Calculated properties

| Formula | System | Functional | Net spin on all the Al atoms [electrons] | Net spin on all the O atoms [electrons] | Net spin on all the Pt atoms [electrons] |
|---|---|---|---|---|---|
| alpha-alumina | substitutional Pt on the Al site, +2 charge state, S = 1/2, symmetry close to C1 | HSE06 | 0.00 | 0.63 | 0.37 |